DFT results

rhombohedral As₆F₆ in R3̄m, #166 by r2SCAN+rVV10 -> density ρ 3.88 g cm⁻³, decomposition energy (negative if stable) 269 meV atom⁻¹, energy of cohesion 3.23 eV/atom